DFT results

Q: What does scalar-relativistic Hartree-Fock give for a two-atom system of uncharged Mg and Br in free space (lowest-energy electronic solution found, classical scattering integral over the repulsive part of the pair potential, energy as E_CM) (remark: not checked against measurements; the basis may hold a barely bound electron too tightly)?
A: The momentum-transfer cross section at 300 eV is 1.89 Å², the momentum-transfer cross section at 1000 eV is 0.936 Å² and the momentum-transfer cross section at 3000 eV is 0.424 Å².